At the DFT-PBE level, the (110) surface plane of CsCl-type RhAl (6.4 Å slab) shows a surface formation energy of 1.81 J m-2. At the PET-OMat-S (machine-learned potential) level, the (010) surface of LiAg2Br3 in Cmmm (8.4 Å film) shows a surface formation energy of 0.10 J m-2. According to DFT-HSE06, a free-standing 2D crystal of ordered In0.5Ga0.5S in R3m (number of layers: 1) has a calculated electronic band gap of 2.99 eV. At the DFT-PBEsol level, a neutral Ga antisite on the Te site in CaGa2GeTe in P63mc (30-atom supercell, elemental reference states) (remark: doubtful: it includes the strain energy of another functional's geometry) shows a ΔE_f of 1.58 eV. According to DFT-HSE06, the (001) surface plane of tetragonal chalcocite (Cu2S) (7.8 Å slab) has a calculated electronic band gap of 2.09 eV. In the lab, bulk Cu2S (chalcocite, orthorhombic) shows a band gap of 1.2 eV (direct). According to DFT-PBEsol, the (0001) surface plane of hcp Y (13.9 Å slab) has a surface formation energy of 1.11 J m-2. At the DFT-r2SCAN level, a neutral vacancy on the O sublattice in spinel CoCr2O4 (supercell of 28 atoms) shows a net magnetic moment of the simulation cell (spin only) of 12 μB and a maximum site-projected spin moment of 2.858 μB. According to PBE0, O incorporated on the P sublattice (next to 1 Al and 3 In) in InAl2P2As in P3m1 (substituted fraction x = 1/8) has a calculated width of the largest electronic gap close to E_F of 0.455 eV and a calculated energy gap between occupied and unoccupied states of 0.000 eV.